With mBEEF, we obtain for Ti5C3Si2 MAX phase a mean density of states in a window of roughly ±0.4 eV centred on EF of 0.327 states/eV per atom.
Calculations on Ti2Pt2InSb in I-42d with HSE06 hybrid DFT yield a calculated electronic band gap of 1.32 eV.
Calculations on palladium-site platinum (site 2 of 2) in MgPd3Au12 in P4/mmm (site fraction 1/6) with r²SCAN+SOC yield a mean density of states in a window of roughly ±0.4 eV centred on EF of 0.322 states/eV per atom.
Calculations on tellurium-site bismuth in a sheet of Ga2S2Te (site fraction 1/12) with HSE12s yield a mean density of states in a window of roughly ±0.4 eV centred on EF of 0.166 states/eV per atom.
Calculations on zirconium-site vanadium in ZrTaO4 in P-1 (site fraction 1/6) with PBEsol+DMFT yield a highest long-lived on-site d-electron moment in the paramagnetic (PM) phase of 2.890 μ_B and a largest instantaneous d-shell moment m_inst of 2.986 μ_B.
With PET-OMat-S (machine-learned potential), we obtain for Yb2PdPt5 in I4/mmm a bulk elastic modulus of 167 GPa.
Calculations on a neutral missing lanthanum atom in LaZrGe in P4/nmm (24-atom supercell, referenced to the pure elements) with HSE06 hybrid DFT (remark: doubtful: it includes the strain energy of another functional's geometry) yield a defect formation energy of 3.14 eV.
Calculations on CaLa2P in R-3m with HSE06 hybrid DFT yield a calculated electronic band gap of 0.00 eV.